DFT results

We ran DFT-PBEsol on a neutral Al-on-Cu antisite in theta-Al2Cu (I4/mcm) (24-atom cell, Al-rich) and found that its formation energy is 0.4 eV.
When Ir8Al (I4/mmm) is calculated with DFT-r2SCAN, the formation energy is -0.1 eV per atom.
When Cl-site Br (Br(Cl)) (next to 1 Mn) in Fr2MnCl4 (I4/mmm) (1/16 substitution) is calculated with DFT-r2SCAN, the net spin moment of the cell is 0.000 μB and the largest spin moment on one atom is 4.536 μB.
We ran DFT-HSE06 on alpha-RbN3 (I4/mcm) and found that its bulk modulus is 18 GPa. When it is measured, the bulk modulus is 24 GPa.
When a neutral O vacancy (V(O)) (next to 1 Ge and 2 Si) in ordered Ge0.5Si0.5O2 (P-421m) (24 atoms per supercell, pure elements as reference) is calculated with SevenNet-l3i5+D3(BJ) (machine-learned potential), the formation energy is 5.0 eV.
When S-site Sn (Sn(S)) (site 7 of 7) in Ag4CdGe2S7 (Cc) (1/14 substitution) is calculated with DFT-HSE06, the theoretical widest gap near the Fermi level is 1.315 eV and the theoretical gap between filled and empty levels is 1.315 eV.
We ran SG4 on Ba4SnPbBi5 (Pm) (remark: doubtful: it includes the strain energy of another functional's geometry) and found that its energy of mixing from Ba4Sn2Bi5 and Ba4Pb2Bi5 in the P2/m structure is 1.020 meV/atom.
When Lu substituting for Hf in Mg2HfSnO6 (R3) (1 in 4) is calculated with DFT-PBEsol, the net spin moment of the cell is 1 μB and the largest spin moment on one atom is 0.092 μB.
We ran SCAN on a neutral Ga-on-Sb antisite (Ga(Sb)) (site 5 of 6) in InGa4AlSb6 (Pm) (24-atom host supercell) and found that its theoretical gap between filled and empty levels is 0.000 eV.
We ran PBEsol+SOC on Ta2Si (Pnma) and found that its density of states within about 0.4 eV of the Fermi level is 0.346 states/eV per atom.
We ran revTPSS on Ca2ZrSnN4 (P2/m) (remark: doubtful: it includes the strain energy of another functional's geometry) and found that its formation energy is -1.0 eV per atom.
When Si-site Nb (Nb(Si)) in cubic perovskite SrSiO3 (1/8 substitution) is calculated with vdW-DF2, the theoretical widest gap near the Fermi level is 2.452 eV and the theoretical gap between filled and empty levels is 0.000 eV.
We ran DFT-HSE06 on Pd3Sn4 (P-1) and found that its theoretical band gap is 0.0 eV.
We ran DFT-r2SCAN on Ca2Pt7GaSi3 (I-4m2) and found that its lattice constant a is 4.027 Å and its lattice constant c is 27.50 Å.
When Al-site Ga (Ga(Al)) (6-fold site) in Pt2Al3 (P-3m1) (1/27 substitution) is calculated with DFT-r2SCAN, the density of states within about 0.4 eV of the Fermi level is 0.181 states/eV per atom.
We ran OFR2 on the (100) surface of MgAg8In2 (C2/m) (21.5 Å film) and found that its density of states within about 0.2 eV of the Fermi level is 0.302 states/eV per atom.